Calculated properties

compound & symmetry & case & method & result \\
\hline
tetragonal Cs$_{2}$CaCl$_{4}$ & I4/mmm & - & the Bethe-Salpeter equation (on r2SCAN's bands) & lowest singlet exciton binding energy from the Bethe–Salpeter equation 1.202 eV; first bright exciton energy above S$_{1}$ 0.000 meV; splitting between the lowest singlet and the first non-dark singlet 0.000 meV; total oscillator strength of the first bright excitonic transition 5.48 per nm³; lowest bright exciton oscillator strength for optimally polarised light 8.2 per nm³; energy of the lowest singlet exciton relative to the lowest triplet 223.5 meV \\
cubic Li$_{3}$NbO$_{4}$ & I$\bar{4}$3m & gap: G0W0 & the Bethe-Salpeter equation (on r2SCAN's bands) & lowest singlet exciton binding energy from the Bethe–Salpeter equation 1.295 eV; splitting between the lowest singlet and the first non-dark singlet 190 meV; energy of the lowest singlet exciton relative to the lowest triplet 432.7 meV \\
tetragonal CuGaCl$_{4}$ & P$\bar{4}$2c & - & the Bethe-Salpeter equation (on r2SCAN's bands) & lowest singlet exciton binding energy from the Bethe–Salpeter equation 0.755 eV; first bright exciton energy above S$_{1}$ 0.000 meV; total oscillator strength of the first bright excitonic transition 0.31 per nm³; lowest bright exciton oscillator strength for optimally polarised light 0.9 per nm³; energy of the lowest singlet exciton relative to the lowest triplet 101.6 meV \\
Cs2Rb2MoO5 & C2 & gap: HSE06 & the Bethe-Salpeter equation (on r2SCAN's bands) & lowest singlet exciton binding energy from the Bethe–Salpeter equation 2.249 eV; first bright exciton energy above S$_{1}$ 450 meV; total oscillator strength of the first bright excitonic transition 0.12 per nm³; lowest bright exciton oscillator strength for optimally polarised light 0.4 per nm³; energy of the lowest singlet exciton relative to the lowest triplet 391.8 meV \\
triclinic Ga$_{2}$(NH$_{2}$)Cl$_{4}$ & P1 & - & the Bethe-Salpeter equation (on r2SCAN's bands) & lowest singlet exciton binding energy from the Bethe–Salpeter equation 0.821 eV; first bright exciton energy above S$_{1}$ 0.000 meV; total oscillator strength of the first bright excitonic transition 1.44 per nm³; lowest bright exciton oscillator strength for optimally polarised light 4.3 per nm³; singlet-triplet splitting of the lowest excitons 1093.7 meV \\
cubic KOsInH$_{6}$ & F$\bar{4}$3m & - & the Bethe-Salpeter equation (on r2SCAN's bands) & lowest singlet exciton binding energy from the Bethe–Salpeter equation 0.381 eV; first bright exciton energy above S$_{1}$ 85 meV; total oscillator strength of the first bright excitonic transition 2.55 per nm³; energy of the lowest singlet exciton relative to the lowest triplet 105.4 meV \\
tetragonal SrSnF$_{4}$ & P4/nmm & - & the Bethe-Salpeter equation (on r2SCAN's bands) & lowest singlet exciton binding energy from the Bethe–Salpeter equation 0.976 eV; first bright exciton energy above S$_{1}$ 0.000 meV; total oscillator strength of the first bright excitonic transition 7.54 per nm³; lowest bright exciton oscillator strength for optimally polarised light 11.3 per nm³; energy of the lowest singlet exciton relative to the lowest triplet 611.9 meV \\
PdBrCl & P21 & - & the Bethe-Salpeter equation (on r2SCAN's bands) & lowest singlet exciton binding energy from the Bethe–Salpeter equation 0.436 eV; energy of the lowest singlet exciton relative to the lowest triplet 350.7 meV \\
hexagonal KBH$_{4}$ & P6$_{3}$mc & - & the Bethe-Salpeter equation (on r2SCAN's bands) & lowest singlet exciton binding energy from the Bethe–Salpeter equation 1.738 eV; first bright exciton energy above S$_{1}$ 30 meV; total oscillator strength of the first bright excitonic transition 5.57 per nm³; lowest bright exciton oscillator strength for optimally polarised light 8.4 per nm³ \\
orthorhombic CaI$_{2}$·H$_{2}$O & Imm2 & gap: HSE06 & the Bethe-Salpeter equation (on r2SCAN's bands) & lowest singlet exciton binding energy from the Bethe–Salpeter equation 0.483 eV \\
monoclinic CsAsO$_{2}$ & Cc & gap: G0W0 & the Bethe-Salpeter equation (on r2SCAN's bands) & lowest singlet exciton binding energy from the Bethe–Salpeter equation 1.252 eV; first bright exciton energy above S$_{1}$ 0.000 meV; total oscillator strength of the first bright excitonic transition 2.43 per nm³; lowest bright exciton oscillator strength for optimally polarised light 7.3 per nm³; energy of the lowest singlet exciton relative to the lowest triplet 513.8 meV \\
tetragonal WOCl$_{4}$ & I4 & - & the Bethe-Salpeter equation (on r2SCAN's bands) & lowest singlet exciton binding energy from the Bethe–Salpeter equation 1.319 eV; first bright exciton energy above S$_{1}$ 195 meV; total oscillator strength of the first bright excitonic transition 1.99 per nm³; energy of the lowest singlet exciton relative to the lowest triplet 844.1 meV \\
cubic Cs$_{2}$CaGeCl$_{6}$ & Fm$\bar{3}$m & - & the Bethe-Salpeter equation (on r2SCAN's bands) & lowest singlet exciton binding energy from the Bethe–Salpeter equation 0.765 eV; first bright exciton energy above S$_{1}$ 0.000 meV; total oscillator strength of the first bright excitonic transition 5.69 per nm³; energy of the lowest singlet exciton relative to the lowest triplet 1072.2 meV \\
tetragonal CeTh$_{2}$O$_{6}$ & I4/mmm & - & the Bethe-Salpeter equation (on r2SCAN's bands) & lowest singlet exciton binding energy from the Bethe–Salpeter equation 0.643 eV; first bright exciton energy above S$_{1}$ 90 meV; total oscillator strength of the first bright excitonic transition 0.47 per nm³; energy of the lowest singlet exciton relative to the lowest triplet 16.6 meV \\
monoclinic BiTaO$_{4}$ & C2/c & - & the Bethe-Salpeter equation (on r2SCAN's bands) & lowest singlet exciton binding energy from the Bethe–Salpeter equation 0.312 eV; first bright exciton energy above S$_{1}$ 0.000 meV; total oscillator strength of the first bright excitonic transition 2.98 per nm³ \\
rhombohedral LiCuBrCl & R3m & - & the Bethe-Salpeter equation (on r2SCAN's bands) & lowest singlet exciton binding energy from the Bethe–Salpeter equation 0.429 eV; first bright exciton energy above S$_{1}$ 0.000 meV; total oscillator strength of the first bright excitonic transition 0.61 per nm³; lowest bright exciton oscillator strength for optimally polarised light 0.9 per nm³ \\
orthorhombic Ba$_{2}$NbO$_{3}$N & Imm2 & - & the Bethe-Salpeter equation (on r2SCAN's bands) & lowest singlet exciton binding energy from the Bethe–Salpeter equation 0.534 eV; splitting between the lowest singlet and the first non-dark singlet 0.000 meV; energy of the lowest singlet exciton relative to the lowest triplet 119.3 meV \\
BaCdBO3 & R-3m & - & the Bethe-Salpeter equation (on r2SCAN's bands) & lowest singlet exciton binding energy from the Bethe–Salpeter equation 0.793 eV; first bright exciton energy above S$_{1}$ 0.000 meV; splitting between the lowest singlet and the first non-dark singlet 0.000 meV; total oscillator strength of the first bright excitonic transition 3.04 per nm³; lowest bright exciton oscillator strength for optimally polarised light 4.6 per nm³; energy of the lowest singlet exciton relative to the lowest triplet 537.5 meV \\
monoclinic RbNaTiO$_{3}$ & C2/c & gap: G0W0 & the Bethe-Salpeter equation (on r2SCAN's bands) & lowest singlet exciton binding energy from the Bethe–Salpeter equation 1.803 eV; first bright exciton energy above S$_{1}$ 0.000 meV; splitting between the lowest singlet and the first non-dark singlet 0.000 meV; total oscillator strength of the first bright excitonic transition 0.17 per nm³; lowest bright exciton oscillator strength for optimally polarised light 0.5 per nm³; energy of the lowest singlet exciton relative to the lowest triplet 51.5 meV \\
cubic K$_{2}$TiBr$_{6}$ & Fm$\bar{3}$m & gap: G0W0 & the Bethe-Salpeter equation (on r2SCAN's bands) & lowest singlet exciton binding energy from the Bethe–Salpeter equation 1.131 eV; energy difference ΔE between the lowest bright exciton and the lowest singlet state 419 meV; total oscillator strength of the first bright excitonic transition 1.25 per nm³; lowest bright exciton oscillator strength for optimally polarised light 1.2 per nm³; energy of the lowest singlet exciton relative to the lowest triplet 129.9 meV \\
Li2BaSnSe4 & I-42m & - & the Bethe-Salpeter equation (on r2SCAN's bands) & lowest singlet exciton binding energy from the Bethe–Salpeter equation 0.199 eV; splitting between the lowest singlet and the first non-dark singlet 199 meV \\
YAsBr6 & R3 & - & the Bethe-Salpeter equation (on r2SCAN's bands) & lowest singlet exciton binding energy from the Bethe–Salpeter equation 0.777 eV; first bright exciton energy above S$_{1}$ 0.000 meV; total oscillator strength of the first bright excitonic transition 4.88 per nm³; lowest bright exciton oscillator strength for optimally polarised light 7.3 per nm³; energy of the lowest singlet exciton relative to the lowest triplet 794.5 meV \\
cubic MgZnO$_{2}$ & F$\bar{4}$3m & gap: G0W0 & the Bethe-Salpeter equation (on r2SCAN's bands) & lowest singlet exciton binding energy from the Bethe–Salpeter equation 0.319 eV; first bright exciton energy above S$_{1}$ 0.000 meV; splitting between the lowest singlet and the first non-dark singlet 0.000 meV; total oscillator strength of the first bright excitonic transition 1.20 per nm³; lowest bright exciton oscillator strength for optimally polarised light 1.2 per nm³; energy of the lowest singlet exciton relative to the lowest triplet 30.5 meV \\
tetragonal CsCaHF$_{2}$ & P4/mmm & - & the Bethe-Salpeter equation (on r2SCAN's bands) & lowest singlet exciton binding energy from the Bethe–Salpeter equation 1.291 eV; first bright exciton energy above S$_{1}$ 0.000 meV; splitting between the lowest singlet and the first non-dark singlet 0.000 meV; total oscillator strength of the first bright excitonic transition 5.80 per nm³; lowest bright exciton oscillator strength for optimally polarised light 8.7 per nm³; energy of the lowest singlet exciton relative to the lowest triplet 634.4 meV \\